First-principles data

- RbZnSb in P63/mmc: SevenNet-0+D3(BJ) (machine-learned potential) G_Hill 9.20 GPa, E_VRH 24.33 GPa, stiffness matrix element C11 50.00 GPa, stiffness matrix element C12 29.07 GPa, stiffness matrix element C13 11.94 GPa, stiffness matrix element C33 23.45 GPa
- Mo2Al3 in Fdd2: PET-OMAD-S (machine-learned potential) G_Hill 73.46 GPa, E_VRH 190.0 GPa, ν_VRH 0.293, polycrystalline P-wave velocity 6.406 km s⁻¹, polycrystalline shear wave velocity 3.464 km s⁻¹, elastic Debye temperature θ_D 468.8 K
- BaSr2Cu6Ga3 in C2/m: MACE-MPA-0 (machine-learned potential) G_Hill 23.34 GPa, E_VRH 59.95 GPa, maximum zone-centre vibrational frequency of the computational cell 203.7 cm-1, enthalpy of mixing ΔH_mix from the R3̄m end members BaCu₂Ga and SrCu₂Ga 2.898 meV/atom, ν_VRH 0.284, polycrystalline P-wave velocity 3.709 km s⁻¹
- CaPd₂AgZn₂ in No. 164: SevenNet-l3i5 (machine-learned potential) G_Hill 19.70 GPa, E_VRH 54.00 GPa, stiffness matrix element C11 151.4 GPa, stiffness matrix element C12 91.10 GPa, stiffness matrix element C13 51.99 GPa, stiffness matrix element C33 56.04 GPa